We ran WC on Mg$_{3}$PtAu$_{2}$ in P4/mmm, No. 123 (remark: doubtful: it includes the strain energy of another functional's geometry) and found that its formation energy is -0.7 eV per atom. When Mg$_{2}$HgHf$_{3}$Ti$_{3}$Ag$_{3}$ in Cmm2, No. 35 is calculated with r²SCAN, the formation energy is -0.1 eV per atom. We ran r²SCAN on Ni$_{3}$In$_{4}$ in C2/m, No. 12 and found that its formation energy is -0.1 eV per atom. We ran r²SCAN on KGaH$_{2}$ in Cmcm, No. 63 and found that its formation energy is -0.3 eV per atom. We ran r²SCAN+D3(BJ)-ATM+SOC on Sc$_{2}$Hf$_{3}$N$_{4}$ in P$\bar{3}$m1, No. 164 (remark: doubtful: it includes the strain energy of another functional's geometry) and found that its formation energy is -1.9 eV per atom. When Cs$_{2}$InCrI$_{2}$Cl$_{4}$ in I4/mmm, No. 139 is calculated with MACE-MPA-0 (machine-learned potential), the formation energy is -1.4 eV per atom. We ran PET-OMAD-S+D3(BJ) (machine-learned potential) on InSb$_{3}$Se$_{2}$Te$_{4}$ in Pm, No. 6 and found that its formation energy is -0.2 eV per atom. We ran r²SCAN on Mg$_{4}$In$_{4}$Ga in Cm, No. 8 and found that its formation energy is -0.1 eV per atom. When FeCuAl in P4/nmm, No. 129 is calculated with HSE06 (remark: doubtful: it includes the strain energy of another functional's geometry), the formation energy is -0.2 eV per atom. When Al$_{6}$SbPAs$_{4}$ in Cm, No. 8 is calculated with GGA-PBEsol, the formation energy is -0.4 eV per atom. When In$_{6}$CPN in P$\bar{1}$, No. 2 is calculated with GGA-PBEsol, the formation energy is 0.4 eV per atom. When In$_{2}$GaAs$_{2}$Sb in I$\bar{4}$m2, No. 119 is calculated with vdW-DF2 (remark: doubtful: it includes the strain energy of another functional's geometry), the formation energy is -0.1 eV per atom. We ran rev-vdW-DF2 on Zr$_{6}$CoIn$_{2}$ in P$\bar{6}$2m, No. 189 (remark: doubtful: it includes the strain energy of another functional's geometry) and found that its formation energy is -0.3 eV per atom. We ran r²SCAN on TiMo$_{3}$ in Cmmm, No. 65 and found that its formation energy is -0.1 eV per atom. We ran LDA on SrCa3Zr4N8 in C2/m (remark: doubtful: it includes the strain energy of another functional's geometry) and found that its formation energy is -1.9 eV per atom. When Pt$_{2}$Ni$_{3}$Cu$_{5}$ in P$\bar{6}$m2, No. 187 is calculated with SevenNet-0 (machine-learned potential), the formation energy is 0.0 eV per atom.